DFT results

At the transition-state theory on rev-vdW-DF2//r2SCAN+rVV10 level, the reaction [C8H17O3P]H* + Hf(NMe2)4 → [C8H17O3P]Hf(NMe2)3* + HNMe2 (Hf(NMe2)4 = tetrakis(dimethylamido)hafnium) at a full inhibitor layer of octylphosphonic acid (bound by OctPO3H2 + OH* → PC8H18O3* + H2O; 4.1 per nm²), less one molecule per cell, on amorphous SiO2 film surface with an areal OH density of 4.1/nm² (1.45 nm² supercell, gas pressure 10 Pa) (remark: not checked against measurements; one patch of a glass that a learned potential made; the reference layer relaxed to a lower form; the separated products may be too high; the slab has a lower form; with estimated vibrations) shows an E_a,des of the gaseous product at 250 °C (Arrhenius) of 0.50 eV and a decadic logarithm of the rate constant for release of the gaseous product from the surface in s⁻¹ at 250 °C of 9.6.